DFT results

orthorhombic Y2Ni2Al(013) (Immm), no spin / r2SCAN / specific surface energy: 1.40 J/m^2
monoclinic Mg2CdS3(101) (Cc) / r²SCAN+rVV10 / specific surface energy: 0.71 J/m^2
rhombohedral KLuO2(0001) (R-3m) / r2SCAN / specific surface energy: 0.82 J/m^2
tetragonal SrZnBi2(102) (I4/mmm) / r2SCAN / specific surface energy: 0.46 J/m^2
defect chalcopyrite CdAl2Se4 (I-4), (100) surface / r²SCAN+rVV10 / specific surface energy: 0.68 J/m^2
monoclinic Hg8In(010) (C2/m) / r²SCAN+rVV10 / specific surface energy: 0.51 J/m^2
cubic HfMoTc2(211) (Fm-3m) / r2SCAN / specific surface energy: 3.00 J/m^2
monoclinic Ta2NiAs(001) (P2_1/m), no spin / PBEsol / specific surface energy: 2.31 J/m^2
tetragonal La2PtO4(001) (I4/mmm) / r2SCAN / specific surface energy: 1.69 J/m^2
tetragonal Ag8Cd(301) (I4/mmm) / r2SCAN / specific surface energy: 0.90 J/m^2
tetragonal YPt7Al2(116) (I4/mmm) / r²SCAN+rVV10 / specific surface energy: 2.03 J/m^2
rhombohedral C5N4(0001) (R3c) / r2SCAN / specific surface energy: 0.11 J/m^2
orthorhombic Rb2SiAs2(110) (Ibam) / r2SCAN / specific surface energy: 0.20 J/m^2
SmZn2 (Imma), (011) surface / r2SCAN / specific surface energy: 0.96 J/m^2
Rh2ZrSi (Cmcm), (021) surface / r2SCAN / specific surface energy: 2.21 J/m^2
orthorhombic ScOsB2(101) (Pnma) / r2SCAN / specific surface energy: 2.35 J/m^2
monoclinic Hf2ZrO(31-1) (Cc) / r2SCAN / specific surface energy: 2.03 J/m^2
AgBSe2 (I-42d), (102) surface / r²SCAN+rVV10 / specific surface energy: 0.44 J/m^2
orthorhombic BaAg3Al5(130) (Cmcm) / PBEsol / specific surface energy: 1.01 J/m^2
orthorhombic TiV2Mo3B4(102) (Amm2) / r2SCAN / specific surface energy: 3.53 J/m^2
SrGaSn (P63/mmc), (0001) surface / r²SCAN+rVV10 / specific surface energy: 0.92 J/m^2
cubic Sc4FeAl3(100) (Im-3m) / r2SCAN / specific surface energy: 1.65 J/m^2
monoclinic NaSbI4(11-1) (P2/c) / r²SCAN+rVV10 / specific surface energy: 0.20 J/m^2
Li2In5 (C2/m), (112) surface / r2SCAN / specific surface energy: 0.38 J/m^2
tetragonal PrAg2Sn2(103) (I4/mmm) / r²SCAN+rVV10 / specific surface energy: 0.86 J/m^2
tetragonal Nb8Os(301) (I4/mmm) / r2SCAN / specific surface energy: 2.41 J/m^2
monoclinic Sc3Se2S2(201) (C2/m) / r²SCAN+rVV10 / specific surface energy: 0.73 J/m^2
hexagonal MnCu4In(21-30) (P6_3mc) / r2SCAN / specific surface energy: 1.50 J/m^2
Y2Se (R-3m), (0001) surface / r2SCAN / specific surface energy: 0.96 J/m^2
orthorhombic WF6(010) / r²SCAN+rVV10 / specific surface energy: 0.12 J/m^2
tetragonal Hf2Pd3Hg(001) (P4mm) / r2SCAN / specific surface energy: 1.56 J/m^2
trigonal Ti6ON(10-11) (P-31c) / r2SCAN / specific surface energy: 2.43 J/m^2